DFT results

RPBE on r2SCAN geometries run on W in Im-3m, Sb on W's site at the top of the slip by 1/2[11-1] on (112) (remark: not checked against measurements) finished: E_seg at the site nearest the fault plane, negative for binding = -1.303 eV
r²SCAN run on hexagonal ruthenium metal in P63/mmc, Li_Ru at the (0001) I2 stacking fault (remark: not checked against measurements; the reference site may not be converged) finished: E_seg at the site nearest the fault plane, negative for binding = -0.341 eV